Calculated properties

According to DD-r²SCAN, a pair made of the O vacancy and a C dopant on an O site in monoclinic Ga2O3 (on the O site with 3 Ga neighbours at a mean 1.91 Å and the O site with 4 Ga neighbours at a mean 2.01 Å, net spin 1 μB at charge +1 and 0 μB at charge 0, in a metastable form at charge 0) (remark: one charge is never the lowest (negative U); the host also self-traps holes; from an extrapolated curve; such barriers missed their lab check, and real ones can be far lower) has a classical hole-capture energy barrier from the crossing of the configuration-coordinate curves, initial charge 0 of 1.62 eV.

At the DD-r²SCAN level, a pair made of the Ga vacancy and an In dopant on a Ga site in wurtzite GaN (net spin 2 μB at charge +1 and 3 μB at charge 0) (remark: the same atoms are lower as another defect; may be a broken-symmetry spin state; the spin is unsure; the carrier changes its orbital on the way; such barriers missed their lab check, and real ones can be far lower) shows a classical hole-capture energy barrier from the crossing of the configuration-coordinate curves, initial charge 0 of 0.08 eV and a non-radiative hole-capture barrier by Marcus theory, starting from charge state 0 of 0.13 eV.

According to r2SCAN meta-GGA, a pair made of the C self-interstitial and a Mg dopant on a Si site in 4H-SiC (on the quasi-cubic site of Si, net spin 1 μB at charge -1 and 0 μB at charge -2) (remark: such barriers missed their lab check, and real ones can be far lower) has a classical electron-capture energy barrier from the crossing of the configuration-coordinate curves, initial charge -1 of 0.00 eV, a Marcus barrier for electron capture in charge state -1 of 0.00 eV and a non-radiative hole-capture barrier by Marcus theory, starting from charge state -2 of 1.53 eV.

At the HSE06 hybrid DFT level, a pair made of the H interstitial and the O vacancy in m-HfO2 (on the O site with 3 Hf neighbours at a mean 2.08 Å, net spin 0 μB at charge +3 and 1 μB at charge +2) (remark: one charge is never the lowest (negative U); the pair isn't bound at some charges; such barriers missed their lab check, and real ones can be far lower) shows a classical electron-capture energy barrier from the crossing of the configuration-coordinate curves, initial charge +3 of 0.21 eV and a Marcus barrier for electron capture in charge state +3 of 0.16 eV.